rev-vdW-DF2//r²SCAN+rVV10 gives the reaction acetone → C3H5O* + H* (by C-H scission) on W (110), bare (1.13 nm² cell) (remark: r2SCAN+rVV10 missed its lab check on barriers; the adsorbed molecule has a nearly broken bond) an energy barrier with respect to the adsorbed state of 0.47 eV. scalar-relativistic r²SCAN gives an isolated Zr⁰–Zr⁰ atom pair (lowest electronic state found) an energy of the highest occupied orbital at an internuclear distance of 0.8 Å of -5.37 eV, an energy of the highest occupied orbital at an internuclear distance of 0.9 Å of -5.68 eV, an energy of the highest occupied orbital at an internuclear distance of 1 Å of -4.84 eV, an energy of the highest occupied orbital at an internuclear distance of 1.1 Å of -5.10 eV, an energy of the highest occupied orbital at an internuclear distance of 1.2 Å of -3.80 eV and an energy of the highest occupied orbital at an internuclear distance of 1.3 Å of -4.11 eV. optB88-vdW//r²SCAN+rVV10 gives (1-ethyl-1,4-cyclohexadiene)(ethylbenzene)ruthenium adsorbed on a full inhibitor layer of butylphosphonic acid (bound by BuPO3H2 + OH* → PC4H10O3* + H2O; 0.7 per nm²) on methylated amorphous SiO2 with 2.8 Si-CH3/nm² and 1.4 OH/nm² (model of SiOCH) (1.45 nm² cell) (remark: not checked against measurements; one patch of a glass that a learned potential made; the slab may have a lower form) a molecular adsorption energy (negative if bound) of -1.21 eV. transition-state theory on rev-vdW-DF2//r²SCAN+rVV10 predicts that the reaction SiH4(g) + Cl* → H* + SiH3Cl(g) (exchange with a surface group; the two bonds swap partners) at a surface Sn atom next to Ge on Ge(001)-2x1:Cl (2.56 nm² cell) (remark: not checked against measurements) has a log10 of the reaction rate per free site in s⁻¹ from the gas at 1 Torr and 300 °C of -6.8, a log10 of the reaction rate per free site in s⁻¹ from the gas at 1 Torr and 400 °C of -5.4 and a log10 of the reaction rate per free site in s⁻¹ from the gas at 1 Torr and 500 °C of -4.3. r²SCAN+rVV10 predicts that one HCl molecule on free-standing monolayer h-BN with a ten-atom hole (two fused rings) whose 8 rim atoms each carry one H (the relaxed defect's two sides differ, and one is called the upper, in its physisorption well on the upper side) has a height of its centre of mass above the sheet's mid-plane of 2.55 Å, a lateral center-of-mass offset from the defect center of 1.91 angstrom, an angle between the line from the molecule's Cl to its H and the normal that points away from the sheet of 142 degrees, an atoms-in-molecules (AIM) net charge of the molecule of -0.05 e, a d_min(H_mol–N_sheet) of 2.01 angstrom and a Cl-H bond length in the molecule of 1.302 Å. r²SCAN + harmonic transition-state theory predicts that a Si₂Ge≡Ge• centre near the SiO2/relaxed Si0.5Ge0.5(001) interface (1.4 Å into the Si0.5Ge0.5 from interface 1, total charge 0, reaction: Ge• + H2 → Ge-H + H) (remark: one path at one site in one model; the released atom ends up bonded, not free; only H's modes are counted; no tunnelling; the same calculation in HSE06 missed its lab check) has a H/D KIE for the forward step at 125 °C of 4.9, a H/D KIE for the forward step at 400 °C of 2.9, a H/D KIE for the reverse step at 125 °C of 3.9 and a H/D KIE for the reverse step at 400 °C of 2.2. r²SCAN+rVV10 predicts that S substituting for Si at the coincidence interface of Pnma NiSi(010) with two sheets of graphene (one solute atom per 1.13 nm², matched at 4:21 surface cells, rotated by 12.6°, graphene strained by 2.4% and 1%) (remark: not checked against measurements; an idealized interface, with no sites tried inside the graphene) has a free-surface segregation energy from a substitutional site in bulk NiSi (negative if bound), solute on the NiSi fracture surface of -2.19 eV. PBE0-D3(BJ) on r²SCAN+rVV10 geometries gives the reaction Si-O + NH3 → Si-NH2 + H-O of one molecule with one Si-O bond in amorphous Si2N2O (at one 1.64 Å bond picked as typical, with the attacked Si bonded to 1 O and 3 N, and the leaving O to 2 Si at an angle of 114° to the bond) (remark: barely checked against measurements; a learned potential made the glass; other bonds change too; probably about 0.2 eV too low, to judge by coupled cluster on molecules; includes the molecule's move from another atom, where it may react more easily; the attacked bond doesn't fully break) an activation energy relative to the molecule's lowest-energy state next to the bond of 2.54 eV. DFT (PBEsol) gives the band of the Mo-O stretch of O bonded to Mo and Ru (one mode per cell) at the reacting site after the step MoOCl4 → MoOCl3* + Cl* on Ru(0001) with no preadsorbed species (1.0 nm² cell) (remark: the product may have lower forms) an average bond length for the stretching mode of 1.784 angstrom. LAK on r²SCAN geometries predicts that an O atom (bonded to 3 In and 1 Ga; 3.11 Å from the defect) at an O vacancy holding one H (charge +1; as H on metal; the missing O was bonded to 2 In and 1 Ga; nearest metals In at 2.0 Å, Ga at 2.0 Å, In at 2.1 Å, Ga at 3.0 Å and In at 3.5 Å) in low-density non-crystalline InGaZnO4 (mass density 5.24 g/cm³) (remark: such values missed their lab check; a learned potential made the glass) has an oxygen-17 quadrupolar coupling C_Q of 3.41 MHz. r²SCAN with HSE06 band edges gives interstitial Ni in HfO2 (P42/nmc) (remark: a lower state may be missing; such peaks were too low in GaN) an Eem (radiative h⁺ capture, initial charge +1) of 2.15 eV. r2SCAN meta-GGA gives amorphous indium tin zinc oxide with In:Sn:Zn = 3:1:2 (remark: a learned potential made the glass; not checked against measurements) a ⟨d(In–O)⟩ of 2.190 angstrom, a ⟨d(Sn–O)⟩ of 2.082 angstrom, a ⟨d(Zn–O)⟩ of 2.032 angstrom, a mean In coordination number of 5.63, a mean Sn coordination number of 5.82 and a mean Zn coordination number of 4.35. scalar-relativistic Hartree-Fock predicts that the Ga + Y system (two neutral atoms in free space) (lowest electronic state found, relative to the separate atoms) (remark: not checked against measurements) has an E_int at R = 0.3 Å of 7805.2 eV, an E_int at R = 0.35 Å of 5251.6 eV, an E_int at R = 0.4 Å of 3665.2 eV, an E_int at R = 0.45 Å of 2608.1 eV, an E_int at R = 0.5 Å of 1915.7 eV and an E_int at R = 0.6 Å of 1068.1 eV. optB86b-vdW gives a 0°-aligned MoSe2 bilayer undergoing interlayer slip from AbA-BcB to AbA-CaC stacking (at +4% biaxial strain, sites lettered from the bottom, anions in capitals) (remark: the same calculation in r2SCAN+rVV10 missed its lab check; sensitive to the choice of valence shells) a shear domain wall width (Frenkel-Kontorova model) of 3.19 nm. r2SCAN meta-GGA predicts that a neutral Ni vacancy in NiSi (Pnma) (rich limits set by the pure elements or spontaneous vacancies, ignoring other compounds) (remark: not checked against measurements) has an E_f (Ni-rich) of 2.06 eV and an E_f (Si-rich) of 1.11 eV. r²SCAN-D4//ωB97X-D3(BJ) predicts that the gas-phase electron-impact dissociative ionization Al(allyl) + e⁻ → allyl⁺ + Al + 2e⁻ (remark: not checked against measurements) has a thermochemical onset at 0 K of 10.86 eV. scalar-relativistic r²SCAN gives an isolated pair of neutral Ne and Tc atoms (lowest electronic state found, head-on collision, by centre-of-mass energy) (remark: not checked against measurements; r2SCAN's free Tc atom has a configuration that isn't the lowest in CCSD(T)) a closest-approach distance at 1 eV of 2.048 angstrom, a closest-approach distance at 3 eV of 1.768 angstrom, a closest-approach distance at 10 eV of 1.459 angstrom, a closest-approach distance at 30 eV of 1.200 angstrom and a closest-approach distance at 100 eV of 0.910 angstrom. DFT (PBEsol) predicts that WSi2 (I4/mmm, #139) (C11b structure, in shear on (001) along [110], other stresses relaxed) (remark: not checked against measurements) has an engineering shear strain at peak shear stress of 28 %. PBE0-D3(BJ)//ωB97X-D3(BJ) predicts that the gas-phase dissociative ionization e⁻ + SnCl4(NHMe2) → SnCl3(NHMe2)⁺ + Cl + 2 e⁻ (remark: not checked against measurements) has a thermochemical onset at 0 K of 10.02 eV. r2SCAN meta-GGA gives Si (Fd-3m, #227) (in shear on (111) along [-1-12], other stresses relaxed) a strain energy at 21% shear strain of 183.0 meV atom⁻¹. DFT (PBEsol) predicts that a single Ru adatom on Ta(110) under 1.5% of biaxial compression (remark: the same calculation in r2SCAN+rVV10 missed its lab check on metal adatoms) has an adsorption energy referenced to the isolated gas-phase atom (negative if bound) of -7.717 eV. PBE0-D3(BJ) predicts that the gas-phase reaction ZnH(SMe) → ZnH + SMe (remark: not checked against measurements) has a reaction enthalpy for bond cleavage at 298 K of 318.5 kJ/mol and a ΔS of reaction at T = 298 K and p = 1 bar of 137 J/(mol K). RPBE + defect scattering theory predicts that a carbon interstitial defect in YSi (Cmcm, #63) (remark: not checked against measurements) has an orientationally averaged specific residual resistivity (dilute limit) of 46.8 μΩ cm per at.%. transition-state theory on HSE06-D3(BJ)//r²SCAN+rVV10 predicts that the reaction Mo(CO)6 → Mo(CO)5* + CO at a full inhibitor layer of butanoic acid (bound by nPrCOOH + NH2* → C4H7O2* + NH3; 4.3 per nm²), less one molecule per cell, on a-Si3N4 with 4.3 NH2/nm² and 4.3 NH/nm² (1.16 nm² cell, gas at 10 Pa) (remark: not checked against measurements; an unconfirmed saddle; its edge-sharing tetrahedra may be unusually reactive; one patch of a glass that a learned potential made; the slab has a lower form; with estimated vibrations) has a log10 k_fwd (k_fwd in s⁻¹, adsorbed reactant) at 250 °C of -4.9. PBEsol ΔSCF on r²SCAN+rVV10 geometries predicts that a C atom (bonded to 3 H and O; one of 2 alike) of gaseous dimethoxydimethylsilane (SiMe2(OMe)2) (isolated molecule) has a C 1s ionization potential (IP, relative to vacuum, aligned to one experimental line) of 292.10 eV and a C 1s core-level shift with respect to C bound to 4 H atoms in gaseous CH4 of 1.26 eV. optB88-vdW//rev-vdW-DF2 predicts that SiHOC(CH3)(CHC(CH3)(O))(ad) on the (011) face of PtSi ending in a layer of Si (b axis shortest, c axis longest) (remark: the same calculation in rev-vdW-DF2 missed its lab check) has a ΔE_form (ref. CH4(g), H2O(g), SiH4(g), H2(g)) of 2.35 eV. HSE06 hybrid DFT predicts that substitutional cobalt on the indium site in bixbyite In2O3 (Ia-3, #206) (in its lowest form at each charge) (remark: the supercell may bias an open shell's anisotropy; not checked against measurements) has a formation energy shift per percent of tensile biaxial (001) strain, q = +1, at EF = EV of 131 meV/%, a strain derivative of the defect formation energy for uniaxial stress along [110] (tensile strain positive), charge state +1, EF at the VBM, minimum over defect orientations of 28 meV/% and a maximum strain derivative of the defect formation energy over orientations, uniaxial tension along [110], charge state +1, Fermi level at the VBM of 61 meV/%. PW6B95-D3(BJ)//ωB97X-D3(BJ) gives the insertion reaction SiH(CH3)3 + SiHCl → CH3Si(CH3)2SiH2Cl in the gas phase (remark: the same calculation in ωB97M-V missed its lab check on activation energies) an enthalpy of activation at 298 K (singlet pathway, from separated reactants) of -25.4 kJ/mol. r²SCAN+rVV10 predicts that a shorted PbZr0.5Ti0.5O3 FeCAP (P4mm phase, (001) orientation) with MoO2-terminated SrMoO3(001) on both sides (17 cation planes thick, ending in PbO, ordered alloy, cubic perovskite SrMoO3 strained to fit the film, abrupt single-domain model, at the interface that the polarization points toward) (remark: not checked against measurements) has an interfacial separation (outermost film cations to first electrode plane) of 1.75 angstrom, a buckling Δz of the first electrode plane of 0.06 angstrom, a total Bader charge in the interface-side half of the electrode slab of -1.94 e/nm², a mean Bader charge on the outermost oxygen atoms of the film of -1.26 e and a furthest extent of the film's oxygen beyond its last cation layer towards the electrode of -0.29 angstrom. HSE06 on r²SCAN+rVV10 geometries gives CaTiO3 perovskite ((001) film at +2% biaxial strain, space group Pmn21) (remark: not checked against measurements) a calculated energy band gap of 4.2 eV. DFT-LDA predicts that wurtzite BeO with Zn on 33.3% of the cation sites (stress-free, one quasi-random Be32Zn16O48 cell, single domain) (remark: not checked against measurements) has a d33 of 3.2 pm/V, a d31 of -1.7 pm/V, a d15 of -3.2 pm/V and a d33,f (clamped film, along c) of 2.08 pm/V. rev-vdW-DF2 predicts that the reaction Al(N(CH3)2)2(Cp)* → Al(N(CH3)2)(Cp)* + N(CH3)2* on Al-terminated γ-TiAl(110) has a dTS(Al-N), breaking bond of 3.03 angstrom, a TS imaginary mode frequency with a frozen slab (absolute value) of 77 cm⁻¹, a q_ads(TS), net Bader charge of -1.47 e and a zero-point energy correction to the forward activation energy of -0.05 eV.